DFT results

At the RPBE//rev-vdW-DF2 level, the reaction cyclo[CH2CH2CHCHCH]* → CpH* + H* on Si-terminated IrSi(011) (axes b < a < c) shows an activation barrier from the adsorbed reactant of 1.28 eV.
At the rev-vdW-DF2 level, the reaction BH2Br* → BHBr* + H* on Mo(110) (remark: this method missed its lab check) shows an activation barrier from the adsorbed reactant of 0.54 eV and an energy of the transition state relative to the gas-phase reactant of -2.40 eV.
At the r2SCAN+rVV10//rev-vdW-DF2 level, loss of one H atom from adsorbed CH₃CH(CH₃)NCHC to the surface, forming CH₃C(CH₃)NCHC* and H*, on Si-terminated NiSi₂(111) (remark: the same calculation in rev-vdW-DF2 missed its lab check) shows an activation barrier from the adsorbed reactant of 1.34 eV.
At the rev-vdW-DF2 level, the reaction C2H2* → CHC* + H* on N-terminated ε-TaN(10-11) (remark: this method missed its lab check) shows an activation barrier from the adsorbed reactant of 1.29 eV and an energy of the transition state relative to the gas-phase reactant of -2.34 eV.